DFT results

[r2SCAN] Ca4SiN4 [P21/c], (10-1) surface, ending in Si over N, from the bulk band edges: electron affinity χ = 2.12 eV
[HSE06] KP [P212121], (011) surface, ending in K over K and K, from the bulk band edges: electron affinity χ = 0.23 eV
[HSE06] Cs3NiF7 [P4/mbm], (110) surface, ending in half a plane of Cs2F2 over Cs, from the bulk band edges: electron affinity χ = 4.21 eV
[r²SCAN+U] LaFe3(BO3)4(01-12) surface [R32], terminated by half a plane of O over FeB, half a plane of O and O, from the bulk band edges: electron affinity χ = 3.96 eV
[r²SCAN+rVV10] BaAl4Se7(010) surface [Pc], terminated by Se (out of 3 Se) over Se, from the bulk band edges: electron affinity χ = 3.49 eV
[HSE06] FeMo2S4(001) surface [C2/c], terminated by half a plane of Fe over S, from the bulk band edges: electron affinity χ = 2.87 eV
[HSE06] AuCrS2(10-11) surface [R-3m], terminated by half a plane of Cr over S, from the bulk band edges: electron affinity χ = 2.83 eV
[HSE06] MgZn2S3 [Imm2], (132) surface, ending in MgZn2S3 over MgZn2S3, from the bulk band edges: electron affinity χ = 3.22 eV